Simulation summary

compound & symmetry & case & method & remark & result \\
\hline
UGeTe(100) & I4/mmm, No. 139 & thickness t = 4.1 Å & DFT (PBEsol) & - & ⟨d_NN⟩ 2.835 Å; height difference between the highest and lowest nuclei in the film 3.693 Å; minimum distance between any two atoms 2.682 Å \\
EuFeO₃(100) & Pnma, No. 62 & thickness t = 10.7 Å & DFT (PBEsol) & not the ground state & ⟨d_NN⟩ 1.964 Å; height difference between the highest and lowest nuclei in the film 9.966 Å; minimum distance between any two atoms 1.760 Å \\
CsFeGaF₆(112̄0) & P312, No. 149 & thickness t = 8.1 Å & hybrid DFT (HSE06) & - & ⟨d_NN⟩ 1.975 Å; height difference between the highest and lowest nuclei in the film 7.763 Å; minimum distance between any two atoms 1.765 Å \\
Zr4AlAs & P4/mcc & (101) surface, 4.2 Å film & DFT (r2SCAN) & - & ⟨d_NN⟩ 2.799 Å; height difference between the highest and lowest nuclei in the film 2.865 Å; minimum distance between any two atoms 2.735 Å \\
Al2Si2P3Br3 & P31m & sheet, 1 layer & r2SCAN+D3(BJ) & - & ⟨d_NN⟩ 2.233 Å; distance between the outermost atomic planes 3.911 Å; a-axis lattice constant 6.522 Å \\
SrIn₅(100) & Cmmm, No. 65 & thickness t = 9.4 Å & DFT (r2SCAN) & - & ⟨d_NN⟩ 3.190 Å; height difference between the highest and lowest nuclei in the film 7.383 Å; minimum distance between any two atoms 3.037 Å \\
MnRhPtAl(110) & F4̄3m, No. 216 & thickness t = 6.4 Å & DFT (PBEsol) & - & ⟨d_NN⟩ 2.564 Å; height difference between the highest and lowest nuclei in the film 4.548 Å; minimum distance between any two atoms 2.497 Å \\
Zr₃As₂ & - & (001)-oriented film, thickness ~10 Å, Ta replacing the outermost Zr atoms & DFT (PBEsol) & - & ⟨d_NN⟩ 2.667 Å; distance between the outermost atomic planes 8.874 Å; nearest-neighbour distance from a substitution site to the rest of the slab 2.592 Å \\
In₅AsSb₄(112̄0) & R3̄m, No. 166 & thickness t = 4.2 Å & DFT (PBEsol) & - & ⟨d_NN⟩ 2.844 Å; height difference between the highest and lowest nuclei in the film 3.470 Å; minimum distance between any two atoms 2.694 Å \\
AgAl(001) & Fd3̄m, No. 227 & thickness t = 10.0 Å & DFT (r2SCAN) & - & ⟨d_NN⟩ 2.820 Å; height difference between the highest and lowest nuclei in the film 8.045 Å; minimum distance between any two atoms 2.801 Å \\
Ti₂Ga₃(110) & P4/m, No. 83 & thickness t = 17.6 Å & DFT (r2SCAN) & - & ⟨d_NN⟩ 2.648 Å; height difference between the highest and lowest nuclei in the film 16.65 Å; minimum distance between any two atoms 2.610 Å \\
Sc₄InGeC₂(112̄0) & P6̄m2, No. 187 & thickness t = 8.2 Å & DFT (r2SCAN) & - & ⟨d_NN⟩ 2.340 Å; height difference between the highest and lowest nuclei in the film 6.510 Å; minimum distance between any two atoms 2.120 Å \\
CaIn2Ir4Ge4 & I-42m & (001) surface, 13.1 Å film & DFT (r2SCAN) & - & ⟨d_NN⟩ 2.506 Å; height difference between the highest and lowest nuclei in the film 12.37 Å; minimum distance between any two atoms 2.355 Å \\
Y₃Pt₂AgIn₃(101̄0) & P6̄2m, No. 189 & thickness t = 13.3 Å & DFT (r2SCAN) & - & ⟨d_NN⟩ 2.855 Å; height difference between the highest and lowest nuclei in the film 11.79 Å; minimum distance between any two atoms 2.813 Å \\
Pb2SnS3 & Imm2 & (010) surface, 8.8 Å film & hybrid DFT (HSE06) & - & ⟨d_NN⟩ 2.798 Å; height difference between the highest and lowest nuclei in the film 5.690 Å; minimum distance between any two atoms 2.781 Å \\
Ti₆CoCu₅(010) & Cmm2, No. 35 & thickness t = 12.9 Å & DFT (r2SCAN) & - & ⟨d_NN⟩ 2.472 Å; height difference between the highest and lowest nuclei in the film 10.80 Å; minimum distance between any two atoms 2.226 Å \\
SrCoSi(100) & P4/nmm, No. 129 & thickness t = 9.7 Å & DFT (r2SCAN) & - & ⟨d_NN⟩ 2.476 Å; height difference between the highest and lowest nuclei in the film 8.387 Å; minimum distance between any two atoms 2.166 Å \\
In₃B₂PAs₄(100) & Imm2, No. 44 & thickness t = 7.6 Å & DFT (r2SCAN) & - & ⟨d_NN⟩ 2.279 Å; height difference between the highest and lowest nuclei in the film 6.989 Å; minimum distance between any two atoms 1.926 Å \\
Cu3Au-type Pt₃In(311) & - & thickness t = 7.2 Å & DFT (r2SCAN) & - & ⟨d_NN⟩ 2.716 Å; height difference between the highest and lowest nuclei in the film 6.058 Å; minimum distance between any two atoms 2.688 Å \\
Mn₂Fe₃Al₄ & - & (101̄0)-oriented film, ~14 Å thick, indexed on the ordered crystal's axes, outermost Al replaced by Si & DFT (PBEsol) & - & ⟨d_NN⟩ 2.377 Å; distance between the outermost atomic planes 13.05 Å; nearest-neighbour distance from a substitution site to the rest of the slab 2.364 Å \\
PdAu₂In(100) & I4̄m2, No. 119 & thickness t = 8.2 Å & DFT (r2SCAN) & - & ⟨d_NN⟩ 2.830 Å; height difference between the highest and lowest nuclei in the film 6.448 Å; minimum distance between any two atoms 2.783 Å \\
MgScPtAu & F-43m & (110) surface, 9.2 Å film & DFT (r2SCAN) & - & ⟨d_NN⟩ 2.739 Å; height difference between the highest and lowest nuclei in the film 7.062 Å; minimum distance between any two atoms 2.654 Å \\
Sr₂AuIn₃(010) & Cm, No. 8 & thickness t = 7.3 Å & DFT (r2SCAN) & - & ⟨d_NN⟩ 3.031 Å; height difference between the highest and lowest nuclei in the film 5.426 Å; minimum distance between any two atoms 2.805 Å \\
Ru₂CuAl₃ & - & (010)-oriented film, thickness ≈ 12 Å, indexed as {110} in the underlying cubic cell, Co substituted for the outermost Ru & DFT (PBEsol) & - & ⟨d_NN⟩ 2.493 Å; distance between the outermost atomic planes 10.51 Å; nearest-neighbour distance from a substitution site to the rest of the slab 2.368 Å \\
Hf6ZrTi2 & P6/mmm & (10-10) surface, 16.8 Å film & DFT (r2SCAN) & - & ⟨d_NN⟩ 2.852 Å; height difference between the highest and lowest nuclei in the film 15.63 Å; minimum distance between any two atoms 2.567 Å \\
antifluorite K₂Po(111) & - & thickness t = 9.6 Å & hybrid DFT (HSE06) & - & ⟨d_NN⟩ 3.606 Å; height difference between the highest and lowest nuclei in the film 7.078 Å; minimum distance between any two atoms 3.590 Å \\
tetragonal CrB(100) & I4₁/amd, No. 141 & thickness t = 5.8 Å & DFT (PBEsol) & - & ⟨d_NN⟩ 1.923 Å; height difference between the highest and lowest nuclei in the film 4.359 Å; minimum distance between any two atoms 1.725 Å \\
ZrSnS₃Se & Cm, No. 8 & isolated sheet, thickness of 2 layers & HSE06+D3 & - & ⟨d_NN⟩ 2.569 Å; distance between the outermost atomic planes 9.257 Å; average spacing between adjacent layers 6.191 Å \\
hexagonal UPt₃(0001) & - & thickness t = 5.0 Å & DFT (PBEsol) & - & ⟨d_NN⟩ 2.806 Å; height difference between the highest and lowest nuclei in the film 2.386 Å; minimum distance between any two atoms 2.796 Å \\
Ti₅Ru₄Al(110) & P4/mmm, No. 123 & thickness t = 4.3 Å & DFT (r2SCAN) & - & ⟨d_NN⟩ 2.491 Å; height difference between the highest and lowest nuclei in the film 2.179 Å; minimum distance between any two atoms 2.436 Å \\
KNaHg₂Br₆(112̄0) & R3̄, No. 148 & thickness t = 3.6 Å & DFT (r2SCAN) & - & ⟨d_NN⟩ 2.623 Å; height difference between the highest and lowest nuclei in the film 2.629 Å; minimum distance between any two atoms 2.465 Å \\
ScMoC₂ & - & (112̄0)-oriented film, ~8 Å thick, indexed on the ordered crystal's axes, outermost Sc replaced by Lu & DFT (PBEsol) & - & ⟨d_NN⟩ 2.014 Å; distance between the outermost atomic planes 6.523 Å; nearest-neighbour distance from a substitution site to the rest of the slab 2.312 Å \\